loss of CH3CH(CH2)CH3 from Ti(CH3CH(CH2)CH3)F3* to form TiF3* + CH3CH(CH2)CH3* on γ-TiAl(110) (Al-terminated) by RPBE//rev-vdW-DF2 (remark: this method puts whole depositions too far uphill; may include the slab's own magnetism) → reaction energy (each species adsorbed separately) 0.42 eV
Co(CO)3* → Co(CO)2* + CO* on Co(0001) by harmonic transition-state theory on optB88-vdW//rev-vdW-DF2 (remark: the same calculation in rev-vdW-DF2 missed its lab check on barriers; the program warned about an electronic state) → log10 of the backward rate constant in s⁻¹ (300 °C, per site at unit coverages) 9.6
graphite (0001), one impact of a neutral 42 eV Ar atom, incident along the normal, on a line that passes 0.08 Å from C at the top and 1.36 Å from C at the top, slab at 0 K by r2SCAN molecular dynamics (remark: not checked against measurements; one trajectory, not a mean) → number of the slab's bonds left broken 0.00
vacancy-compensated Sr-doped Pca2₁ HfO2, Sr on 3.12% of cation sites and vacancies on 1.56% of O sites, biaxially strained (+1%) (001) film, single Hf31SrO63 SQS, coherent polarization reversal through the tetragonal structure by r2SCAN+rVV10 (remark: the tetragonal structure is no minimum here, so the path may pass by others) → mean travel of the anions relative to the cations 0.517 Å, effective charge of an anion over its travel -1.91 e
C impurity in a Σ13 [001](510) symmetric tilt boundary of BCC Mo, interstitial impurity, 1.32 impurity atoms per nm² by r2SCAN + Landauer transport (remark: this method missed its lab check on pure metals' clean boundaries; may not be converged) → specific resistance added to the clean boundary's -0.002 fΩ m², specific resistance 0.586 fΩ m², mean electron reflection probability 42.0 %, Landauer conductance per area 0.7163 ×10¹⁵ S/m²
the aqueous cleavage of the Ge-Si bond of Ge(SiH3)(OH)2-SiH3 (a cluster model of SiGe) by acid hydrolysis with H3O⁺, 3 further explicit waters, etchant at 1 mol/L, direct path with no adduct by ωB97M-V/C-PCM//B3LYP-D4 (remark: this method missed its lab check; the change with temperature is unreliable; probably too high, as the hydronium must stay beside the bond; ωB97M-V's barriers for Ge and SiGe are far above those from measured etch rates) → log10 of the Eyring rate per bond in s⁻¹ (80 °C, 1 mol/L of etchant) -19.5, log10 of the Eyring rate per bond in s⁻¹ (160 °C, 1 mol/L of etchant) -15.6
the gas-phase reaction Si(CH3)3(OCH(CH2N(CH3)2)(CH3)) → CH3CHCHN(CH3)CH3 + Si(CH3)3(OH) by ωB97M(2)//PBE0-D3(BJ) (remark: the same calculation in ωB97M-V missed its lab check on main-group barriers) → activation enthalpy at 298 K (one step) 261.9 kJ/mol
wurtzite GaN, Rh_Ga, spin magnetic moments of 2 and 3 μB in charge states 0 and -1, respectively by DD-r2SCAN → transition level above valence band (0/-1) 2.14 eV, transition level below conduction band (0/-1) 1.55 eV
Al2Au in Fm-3m, interstitial nitrogen (N_i) diffusion by RPBE on rescaled r2SCAN geometries (remark: not checked against measurements) → migration barrier for diffusion in three dimensions (without zero-point energy) 0.32 eV, migration barrier for diffusion in three dimensions (with zero-point energy from r2SCAN) 0.30 eV
Ge(001)-(2×1) with all other surface sites capped by H, reaction SiH3* + H* → SiH2* + H2(g) (elimination from an adsorbed fragment; the group's H leaves with the other site's H) at the two atoms of one dimer (Ge-SiH3 and Ge-H), 2.56 nm² slab cell by r2SCAN+rVV10 (remark: not checked against measurements) → reaction energy (to the separated products, at the best site found) 1.19 eV
amorphous InGaZnO4 quenched at 270 K/ps, O atom (neighbours Ga at 1.78 Å (which has 4 O), Ga at 1.79 Å (4 O); 3.39 Å from the defect) at interstitial H (charge -1; as H on metal; nearest metals Zn at 1.6 Å, Zn at 1.8 Å, In at 2.7 Å, Zn at 3.2 Å and Zn at 3.6 Å) by r²SCAN (remark: such values missed their lab check; a learned potential made the glass; the structure isn't a minimum in HSE06; usually not the lowest form at this charge) → quadrupole coupling C_Q of ¹⁷O -5.68 MHz, field-gradient asymmetry η 0.48
amorphous In-Ga-Zn oxide (In:Ga:Zn = 4:1:1), O atom (bonded to 2 In and 2 Zn; 3.74 Å from the defect) at an O vacancy holding two H (charge 0; as two H on metals; the missing O was bonded to 4 In; nearest metals In at 2.2 Å, In at 2.2 Å, In at 2.2 Å, In at 2.3 Å and In at 3.7 Å) by r²SCAN (remark: such values missed their lab check; a learned potential made the glass; includes a lasting rearrangement of the glass) → quadrupole coupling C_Q of ¹⁷O 2.56 MHz, field-gradient asymmetry η 0.74